Computed values

With r2SCAN meta-GGA, we obtain for a substitutional fluorine impurity (F_O) in amorphous In-Ga-Zn-O of composition In:Ga:Zn = 1:1:4 (averaged over sites, Fermi level at EC, chemical potentials from ½F₂ and ½O₂) (remark: a learned potential made the glass; not checked against measurements) a formation energy (charge +1) of -1.02 eV.
Calculations on an O atom (bonded to 1 In, 1 Ga and 1 Zn; 3.66 Å from the defect) (the higher in coupling of 2 such) at interstitial H (charge +1; as a hydroxyl; nearest metals Ga at 2.5 Å, Zn at 2.5 Å, Zn at 2.7 Å, Ga at 2.7 Å and Ga at 2.8 Å) in am-InGaZnO₄ with r2SCAN meta-GGA (remark: such values missed their lab check; a learned potential made the glass; includes a lasting rearrangement of the glass) yield a quadrupole coupling C_Q of ¹⁷O of 5.28 MHz and a field-gradient asymmetry η of 0.24.
Calculations on the elementary step CH₃CH₂OH* → CH₂CH₂OH* + H* on EtCp-covered Ru(0001) (1.9 EtCp nm⁻²) (supercell area of 1.59 nm²) with rev-vdW-DF2 yield a C-H distance in the transition state (breaking bond) of 1.49 Å, a magnitude of the transition state's imaginary frequency (rigid slab) of 999 cm-1, a net Bader charge on the adsorbate in the transition state of -0.20 e and a zero-point correction to the forward barrier of -0.14 eV.
Calculations on C15 Pt₂La (space group No. 227) (structure optimized with r2SCAN) with LAK yield a product ρλ of resistivity and mean free path (constant mean free path) of 25.3 ×10⁻¹⁶ Ω m².